Simulation summary

* monoclinic hafnium oxide, Ti_{Hf}, charge -2, spin 1, about C1 symmetry, nucleus: O with 3 Hf at 2.10 to 2.18 Å and 1 Ti at 2.25 Å, 2.25 Å from the atom with the most spin: r2SCAN on HSE06 geometries (remark: the sign means little, as η is near 1) quadrupole coupling eQVzz/h of ¹⁷O -0.55 MHz